The band of the symmetric C-H stretch of CH3 bonded to Si (3 modes per cell) at the reacting site after the step O-H* + SiMe3(NMe2) → O-SiMe3* + HNMe2 on OH-terminated amorphous Al2O3 (7.2 OH nm⁻²) (1.1 nm² per periodic cell) was studied in GGA-PBEsol (remark: one small patch, and a learned potential made the glass; the product may have lower forms), where its mean bond length ⟨r⟩ of the stretching bonds equals 1.104 angstrom. The band of the N-H stretch of weakly hydrogen-bonded NH bonded to Hf and Si (one mode per cell) at the reacting site after the step N-H* + Hf(NEtMe)4 → N-Hf(NEtMe)3* + HNEtMe on β-Si3N4(0001) covered with NH2 (6.0 nm⁻²) and NH (6.0 nm⁻²) (1.5 nm² per periodic cell) was studied in r²SCAN+rVV10 (remark: the product may have lower forms), where its mean bond length ⟨r⟩ of the stretching bonds equals 1.014 angstrom, its longitudinal Cartesian force constant between the bonded atoms equals 41.0 eV/Å² and its H···N hydrogen-bond length equals 2.40 angstrom. Within GGA-PBEsol, the band of the symmetric N-H stretch of NH2 bonded to Hf and Si (one mode per cell) at the reacting site after the step N-H* + HfCl4 → N-HfCl3* + HCl on fully passivated Si(100)-2×1 with one NH2 on each dimer atom along one side of the row and one H on each along the other (1.2 nm² per periodic cell) (remark: the product may have lower forms) is found to have a mean bond length ⟨r⟩ of the stretching bonds of 1.030 angstrom. The band of the Si-O stretch of OH bonded to Si (mixed with the bend of OH bonded to Si; motion of the slab's own bonds; the lower in wavenumber of 2 such; one mode per cell) at the reacting site after the step Hf-O-H* + ZrCl4 → Hf-O-ZrCl3* + HCl (earlier: HfCl4 binds at O-H and loses Cl as HCl, then H2O replaces the grafted group's Cl with OH, releasing HCl (three times)) on α-cristobalite SiO2(101) with 4.9 single silanols per nm² (1.6 nm² cell) was studied in r²SCAN+rVV10 (remark: the product may have lower forms), where its mean bond length ⟨r⟩ of the stretching bonds equals 1.628 angstrom, its longitudinal Cartesian force constant between the bonded atoms equals 26.3 eV/Å² and its contrib. of named motion to band equals 47 %. Within rev-vdW-DF2, the band of the antisymmetric Ge-H stretch of GeH3 bonded to Ge (2 modes per cell) at the reacting site before the step GeH3* → GeH* + H2(g) (at the two atoms of one dimer (Ge-GeH3 and Ge-H)) on otherwise H-passivated Ge(001)-(2×1) surface (2.6 nm² per periodic cell) is found to have a mean bond length ⟨r⟩ of the stretching bonds of 1.542 angstrom. The band of the O-H stretch of OH bonded to two Hf (one mode per cell) at the reacting site before the step O-HfCl3* + H2O → O-HfCl2(OH)* + HCl (earlier: HfCl4 binds at O-H and loses Cl as HCl) on hydroxylated (-111) surface of monoclinic HfO2 with 2.3 terminal OH/nm² and 2.3 bridging OH/nm² (1.3 nm² per periodic cell) was studied in rev-vdW-DF2, where its mean bond length ⟨r⟩ of the stretching bonds equals 0.973 angstrom. Within GGA-PBEsol, the band of the antisymmetric C-H stretch of CH3 bonded to Si (6 modes per cell) at the reacting site after the step Si-H* + SiMe3(NMe2) → Si-SiMe3* + HNMe2 on (2×1)-reconstructed Si0.5Ge0.5(100) surface with each dimer atom capped by a single H (1.2 nm² per periodic cell) (remark: one random arrangement of the alloy; the product may have lower forms) is found to have a mean bond length ⟨r⟩ of the stretching bonds of 1.104 angstrom. Within rev-vdW-DF2, the band of the antisymmetric N-H stretch of weakly hydrogen-bonded NH2 bonded to Al (2 modes per cell) at the reacting site before the step N-H* + SiMe3(NMe2) → N-SiMe3* + HNMe2 on AlN(10-10), with one NH2 on each top Al and one H on each top N (0.9 nm² cell) is found to have a mean bond length ⟨r⟩ of the stretching bonds of 1.023 angstrom. The band of the Ga-O stretch of OH bonded to Ga (mixed with the antisymmetric Ga-O stretch of OH bonded to two Ga; the 2nd highest in wavenumber of 3 such; 2 modes per cell) on hydroxylated β-Ga2O3(010) (5.8 terminal OH/nm², 5.8 bridging OH/nm²) (1.4 nm² per periodic cell) was studied in GGA-PBEsol, where its mean bond length ⟨r⟩ of the stretching bonds equals 1.889 angstrom.